{"formula": "Sr₂Ag₅Zn₅", "sg": "Pmmm", "xc": "DFT-r2SCAN", "volume per atom [A^3/atom]": 19.9}
{"formula": "chalcopyrite CuAlS₂", "case": "temperature: 600, carriers: electrons, doping: 19", "xc": "DFT-r2SCAN", "ratio of the maximum n-type power factor along the best axis to the worst-axis power factor at the same carrier concentration (AMSET, 600 K)": 1.2, "zT_max (n-type, 600 K, assumed κ_lat)": 0.67, "deformation potential constant E_1 for electrons [eV]": 2.4, "electronic contribution to the dielectric constant as entered in AMSET": 6.0}
{"formula": "LaIn₃", "sg": "Pm3̄m", "xc": "DFT-r2SCAN", "formation energy [eV/atom]": -0.59, "experimental value": "formation enthalpy = -209 kJ/mol (AuCu3 type, 298 K, calorimetry)"}
{"formula": "(010)-oriented HfTi₂C₃ surface", "sg": "Immm", "xc": "DFT-r2SCAN", "surface formation energy [J/m²]": 1.76}
{"formula": "β-Al₂TiO₅", "xc": "Boltzmann equation in r²SCAN", "wave-like tunneling fraction of the lattice thermal conductivity at room temperature from the Boltzmann transport equation with r2SCAN [%]": 6.70, "r2SCAN average phonon linewidth-to-frequency ratio at room temperature [%]": 2.4}
{"formula": "GdTa3O9", "sg": "P21/m", "xc": "DFT-HSE06", "theoretical band gap E_g [eV]": 4.88}
{"formula": "Ca₂Ir₃Al₉", "sg": "Cmcm", "xc": "phonons alone in r²SCAN, at 300 K", "electron λ_mfp (300 K, r2SCAN) [nm]": 7.7}
{"formula": "antiperovskite Y3TlC", "sg": "Pm-3m", "xc": "DFT-r2SCAN", "K_0 [GPa]": 83}
{"formula": "Li2Tl2GeTe4", "sg": "Ibam", "case": "temperature: 300", "xc": "Boltzmann equation in r²SCAN+rVV10", "r2SCAN BTE mode-averaged phonon linewidth normalized by frequency at room temperature [%]": 8.78}
{"formula": "NaAlP2S6", "sg": "Fdd2", "xc": "DFT-r2SCAN", "volume per atom [A^3/atom]": 23.6}
{"formula": "Zn₂AlO₂N", "sg": "Cmc2₁", "xc": "DFT-HSE06", "theoretical band gap E_g [eV]": 3.31}
{"formula": "ZrTeS", "sg": "P3m1", "xc": "DFT-HSE06", "remark": "without spin-orbit coupling", "theoretical band gap E_g [eV]": 0.05}
{"formula": "KY2CuS4", "sg": "Cmcm", "case": "gap: G0W0, wavelength: 248, thickness: 500", "xc": "DFT-r2SCAN", "theoretical Kane energy at the minimum direct band gap [eV]": 0.00}
{"formula": "mayenite electride (Ca₆Al₇O₁₆)", "xc": "DFT-r2SCAN", "K_0 [GPa]": 105}
{"formula": "(0001)-oriented YRh₂Si surface", "sg": "P6₃/mmc", "xc": "DFT-r2SCAN", "surface formation energy [J/m²]": 1.84}
{"formula": "LiNb₂Se₄", "sg": "P3̄m1", "xc": "r²SCAN+rVV10, harmonic", "lowest cell-doubling phonon frequency (r2SCAN, negative if imaginary) [cm-1]": 18, "r2SCAN maximum zone-center phonon frequency without the nonanalytic correction [cm-1]": 317, "min ω_opt(Γ) (r2SCAN, < 0 if imaginary) [cm-1]": 38, "avg. phonon freq. (DFT, r2SCAN) [cm-1]": 191, "zero-point energy (ZPE) calculated with r2SCAN [meV atom⁻¹]": 35.6, "upper-to-lower edge frequency ratio of the lowest phonon band gap (r2SCAN, 1 if no gap)": 1.06}
{"formula": "Li₂MgBr₄", "sg": "Cmmm", "xc": "r²SCAN+rVV10", "magnetization M [μ_B/atom]": 0.00}
{"formula": "Ag₃HgI₃", "sg": "C2/m", "xc": "r²SCAN+rVV10", "shear modulus of elasticity [GPa]": 4, "tensile modulus [GPa]": 11}
{"formula": "Ba3As4", "sg": "Fdd2", "xc": "DFT-HSE06", "theoretical band gap E_g [eV]": 1.01}
{"formula": "AlSiCN", "sg": "Pca2₁", "xc": "DFT-HSE06", "theoretical minimum direct band gap [eV]": 4.33, "volumetric mass density [g/cc]": 3.25, "ΔE vs. competing phases [meV atom⁻¹]": 56}
{"formula": "delafossite CuFeO₂", "sg": "R3̄m", "xc": "r²SCAN+U", "thermal-conductivity-weighted median phonon mean free path Λ_50 at room temperature (Boltzmann transport, r2SCAN with Hubbard U) [nm]": 73.9, "four-phonon contribution to the total scattering rate of heat-carrying phonons at room temperature (BTE, r2SCAN+U) [%]": 21.0, "proportion of r2SCAN+U κ_lat remaining with grain-boundary scattering in 50 nm grains at room temperature [%]": 43.3}
{"formula": "Rb₃Au₃Sb₂", "sg": "R3̄m", "xc": "DFT-HSE06", "theoretical band gap E_g [eV]": 1.63}
{"formula": "La₂NiN", "sg": "Cmcm", "xc": "phonons alone in r²SCAN, at 300 K", "electron λ_mfp (300 K, r2SCAN, any SOC correction applied) [nm]": 3.8, "ρ_ph(300 K) from r2SCAN with any SOC correction [uOhm cm]": 51.48}
{"formula": "Ce2OS2", "sg": "P21/c", "xc": "DFT-r2SCAN", "formation energy [eV/atom]": -2.91}
{"formula": "Ca₃SiO₅", "sg": "P6₃mc", "xc": "Boltzmann equation in r²SCAN", "wave-like tunneling fraction of the lattice thermal conductivity at room temperature from the Boltzmann transport equation with r2SCAN [%]": 11.49, "max/min LTC anisotropy at room temperature (DFT-r2SCAN + BTE)": 1.01, "minimum over directions of the lattice thermal conductivity κ_l at room temperature from r2SCAN Boltzmann transport [W/(m K)]": 3.54, "r2SCAN average phonon linewidth-to-frequency ratio at room temperature [%]": 2.5, "direction-averaged lattice contribution to the thermal conductivity at room temperature from Boltzmann transport theory at the r2SCAN level [W/(m K)]": 3.55}
{"formula": "KAuTe", "sg": "P6₃/mmc", "xc": "r²SCAN+rVV10", "theoretical band gap E_g [eV]": 0.00}
{"formula": "SrPtAs", "sg": "P213", "xc": "r²SCAN+rVV10", "shear modulus of elasticity [GPa]": 26, "tensile modulus [GPa]": 70}
{"formula": "CuNi2O4", "sg": "Fd-3m", "case": "double counting: fixed, bands: r2scan, kelvin: 300", "xc": "r²SCAN+DMFT at 300 K with a fixed double counting", "relative resistivity variation (assumed scattering rate 1/τ → 0.1/τ) [%]": 37, "κ_e(300 K) from paramagnetic DMFT [W/(m K)]": 5.9}
{"formula": "TaAlB", "sg": "Cmcm", "xc": "DFT-r2SCAN", "hyperbolic bandwidth [eV]": 0.06, "CIELAB chroma": 6, "L*": 71.1, "a* (CIE 1976 L*a*b*)": -1, "CIE b*": -5, "minimum plasma energy over polarizations [eV]": 3.03}
{"formula": "MgAg₅Al₂", "sg": "Fmm2", "xc": "DFT-r2SCAN", "root mean square Fermi velocity [10⁵ m/s]": 11.24, "plasma frequency along the a axis [eV]": 7.67, "b-axis plasma energy ħω_p [eV]": 7.20, "unscreened plasma frequency along c [eV]": 7.03}
{"formula": "AgSb2F12", "sg": "P-1", "xc": "DFT-r2SCAN", "formation energy [eV/atom]": -2.23}
{"formula": "La5Zn2", "sg": "C2/c", "case": "no spin", "xc": "DFT-r2SCAN", "theoretical band gap E_g [eV]": 0.00}